{"compound": "cubic Y6In2C (111)", "space_group": "Fm-3m, cubic", "system": "11.2 Å slab", "method": "DFT-HSE06", "DOS within ~0.2 eV of EF [states/eV per atom]": 0.507}
{"compound": "orthorhombic BaRu2Ge2 (010)", "space_group": "Fddd, orthorhombic", "system": "13.1 Å slab", "method": "DFT-r2SCAN", "DOS within ~0.2 eV of EF [states/eV per atom]": 0.567}
{"compound": "tetragonal Ti2CoPd (110)", "space_group": "P4/mmm, tetragonal", "system": "7.9 Å slab", "method": "r2SCAN+rVV10", "remark": "doubtful", "DOS within ~0.2 eV of EF [states/eV per atom]": 0.825, "spin polarization near the Fermi level [%]": 10.83, "highest spin moment of any atom [μB]": 1.410}
{"compound": "hexagonal Ba4Rh2AuZn (11-20)", "space_group": "P-6m2, hexagonal", "system": "6.8 Å slab", "method": "DFT-PBEsol", "remark": "doubtful", "DOS within ~0.2 eV of EF [states/eV per atom]": 0.669}
{"compound": "tetragonal Y3Co2Ni (110)", "space_group": "P4/mmm, tetragonal", "system": "9.4 Å slab", "method": "DFT-PBEsol", "DOS within ~0.2 eV of EF [states/eV per atom]": 0.906, "spin polarization near the Fermi level [%]": -13.68, "highest spin moment of any atom [μB]": 0.289}
{"compound": "AlP3", "system": "film with its surfaces parallel to the (10-11) planes, ≈10 Å thick, Al → Ge substitution at the outermost Al sites", "method": "DFT (LDA)", "DOS within ~0.2 eV of EF [states/eV per atom]": 0.272}
{"compound": "rhombohedral BaNiGa2 (11-20)", "space_group": "R-3m, rhombohedral", "system": "10.4 Å slab", "method": "r2SCAN-L", "remark": "doubtful", "DOS within ~0.2 eV of EF [states/eV per atom]": 0.914}
{"compound": "cubic PuRu", "space_group": "Pm-3m, cubic", "method": "WC", "remark": "doubtful", "DOS within ~0.2 eV of EF [states/eV per atom]": 2.450, "average Fermi velocity [10⁵ m/s]": 1.682, "spin polarization near the Fermi level [%]": 78.50, "highest spin moment of any atom [μB]": 4.365}
{"compound": "tetragonal Cr5Ir", "space_group": "P4/mmm, tetragonal", "method": "DFT-PBEsol", "DOS within ~0.2 eV of EF [states/eV per atom]": 1.022, "spin polarization near the Fermi level [%]": 3.95, "arithmetic mean of the Voigt and Reuss shear moduli [GPa]": 130.5, "Hill-averaged Young's modulus [GPa]": 338.4, "C11 [GPa]": 488.2, "C12 [GPa]": 135.3}
{"compound": "tetragonal Ti2CoGa", "space_group": "P4/mmm, tetragonal", "method": "DFT (LDA)", "DOS within ~0.2 eV of EF [states/eV per atom]": 1.193, "average Fermi velocity [10⁵ m/s]": 1.943}
{"compound": "orthorhombic Ag7Cu (100)", "space_group": "Cmmm, orthorhombic", "system": "15.5 Å slab", "method": "DFT-HSE06", "DOS within ~0.2 eV of EF [states/eV per atom]": 0.225}
{"compound": "tetragonal UCoP2", "space_group": "P4/nmm, tetragonal", "method": "DFT-r2SCAN", "DOS within ~0.2 eV of EF [states/eV per atom]": 0.652, "spin polarization near the Fermi level [%]": 65.27, "highest spin moment of any atom [μB]": 1.653}
{"compound": "MnNi3Ga2", "space_group": "P-3m1", "system": "(11-20) surface, 8.1 Å film", "method": "vdW-DF2", "DOS within ~0.2 eV of EF [states/eV per atom]": 0.660, "spin polarization near the Fermi level [%]": -22.63, "highest spin moment of any atom [μB]": 3.666}
{"compound": "tetragonal WB", "method": "DFT-PBEsol", "DOS within ~0.2 eV of EF [states/eV per atom]": 0.305}
{"compound": "monoclinic NiTa2Se6", "space_group": "C2/m, monoclinic", "method": "DFT-PBEsol", "DOS within ~0.2 eV of EF [states/eV per atom]": 0.215}
{"compound": "LaScCu4", "space_group": "P6/mmm", "method": "DFT-r2SCAN", "DOS within ~0.2 eV of EF [states/eV per atom]": 0.688}